DFT-r2SCAN predicts that the (012) surface of TaIr2 [Pnma] has a specific surface energy of 2.9 J m-2.

DFT-r2SCAN predicts that Re1 V2(11-20) surface [P-3m1] has a specific surface energy of 3.3 J m-2.

DFT-r2SCAN gives Mo1 O28 Si8 Y7(-311) surface [P1] (remark: may be polar) a specific surface energy of 1.2 J m-2.

r2SCAN+rVV10 gives the (110) surface of Cs2K2PdTe2Cl2 [Pbam] a specific surface energy of 0.3 J m-2.

r2SCAN+rVV10 predicts that Br11 V1 Zr6(12-1) surface [P-1] has a specific surface energy of 0.2 J m-2.

DFT-r2SCAN gives the (130) surface of NiFe2O4 [Imma] (remark: may be polar) a specific surface energy of 1.4 J m-2.

DFT-r2SCAN gives Ca2 Li1 Ni2(0001) surface [R-3m] a specific surface energy of 0.3 J m-2.

r2SCAN+rVV10 predicts that ordered Mg0.75Zn0.25O(110) surface [Pm-3m] has a specific surface energy of 1.8 J m-2.

r2SCAN+D4 gives Ga1 Te3(01-12) surface [P-3m1] (remark: perhaps lowered by a distortion) a specific surface energy of 0.2 J m-2.

DFT-r2SCAN gives As1 Fe1 Ta1(110) surface [F-43m] (ISPIN = 1) a specific surface energy of 2.4 J m-2.

DFT-r2SCAN gives Ag1 O5 Sb1 Si1(110) surface [C2/c] a specific surface energy of 1.2 J m-2.

DFT-r2SCAN gives Al2 Ni10 Y5(20-1) surface [Cm] (ISPIN = 1) a specific surface energy of 1.6 J m-2.